## HfZrTi2Si8 [Pm], biaxially strained by +1.6% in the (100) plane, cell otherwise fixed
DFT-PBEsol results
calculated band gap: 0.00 eV

## C8H21NO4Se [P-1]
HISS+SOC results
calculated band gap: 6.90 eV

## Ti6O [P-31m], uniaxial strain ∥ [0001]: +1%
r2SCAN+rVV10 results
calculated band gap: 0.00 eV

## ScMnGe [I4/mmm]
DFT-HSE06 results
calculated band gap: 0.00 eV

## C2As2F12N2Te4 [P21/c], at 3 GPa
HISS results
calculated band gap: 2.04 eV

## Nb4TeS7 [P3m1], +1.12% shear, axes [11-20] and [0001]
GFN1-xTB (tight binding) results
remark: doubtful: it relaxed to a cell whose proportions differ from the given one's by over 8%
calculated band gap: 0.00 eV

## Ir3Al [I4/mcm]
DFT-r2SCAN results
calculated band gap: 0.00 eV

## double perovskite Ba2ZnUO6
mTASK results
calculated band gap: 2.28 eV

## MgAgGaTe3 [Cm]
DFT-r2SCAN results
calculated band gap: 0.56 eV

## SnBeS2 [R-3m], at 1.5 GPa
HSE03 results
calculated band gap: 0.00 eV

## Zn3SnPb2As3Sb3 [Cm]
DFT-HSE06 results
calculated band gap: 0.00 eV

## BaIrSn [P4/nmm]
SCAN results
calculated band gap: 0.00 eV

## FeRh3 [P6_3/mmc]
DFT-HSE06 results
remark: not the ground state
calculated band gap: 0.00 eV

## ZnAsP [P3m1], using the ZnSbP cell parameters
DFT-r2SCAN results
calculated band gap: 0.00 eV

## SnO2 (tin dioxide) [Fd-3m], uniaxial strain ∥ [110]: -1.2%
BLYP results
calculated band gap: 1.36 eV
measured: unstrained SnO2 (tetragonal): band gap = 3.6 eV (bulk value)

## Ga2Al2BAs5 [Cm], Cm chemical order, 58% hetero-pairs
TASK results
calculated band gap: 1.44 eV

## HfZr2S5Te [P1], P1 chemical order, 67% hetero-pairs
r2SCAN+D3(BJ) results
calculated band gap: 0.95 eV

## BaSrMgS2I2 [Cmcm]
MVS results
calculated band gap: 3.08 eV

## Mg8SSe7 [P3m1], ε_biax = -1.5% in the (0001) plane
DFT-PBEsol results
calculated band gap: 2.57 eV

## Co3RuNi4Si4 [Cm]
DFT-HSE06 results
calculated band gap: 0.00 eV

## Sr12Si3GeO4 [Pm], -3% uniaxial strain along [001]
DFT-HSE06 results
calculated band gap: 0.70 eV

## ZnCdMnNbO6 [P1], magnetic ordering: ferromagnetic
DFT-HSE06 results
calculated band gap: 2.50 eV

## TiGaBr6 [R-3]
rVV10 results
calculated band gap: 0.00 eV

## ScAl2Ga2N5 [C2]
DFT-HSE06 results
calculated band gap: 4.25 eV

## C10H16N2O3Se4 [C2/c], using the C10H16N2O3S4 cell parameters
PBEsol+D3(BJ) results
calculated band gap: 2.45 eV

## B2Al3N4P [I-4m2]
DFT-PBEsol results
calculated band gap: 0.91 eV

## Sr9Te2SeC9 [P-62m], using the Ca9Te2SeC9 cell parameters
DFT-HSE06 results
calculated band gap: 1.62 eV

## MoC2 [P6/mmm], using the MoB2 cell parameters
N12-SX results
calculated band gap: 0.00 eV

## K2FeF5 [P4/mmm]
B1WC results
calculated band gap: 3.88 eV

## Cs2Rh2NiS4 [Cmme], -2.4% biaxial strain in the (001) plane, other dimensions held
DFT-HSE06 results
calculated band gap: 0.66 eV

## InGa2BSb4 [R3m], under 1 GPa
HISS results
calculated band gap: 0.00 eV

## ZnSc2CSn [P4/mmm]
DFT-HSE06 results
calculated band gap: 0.00 eV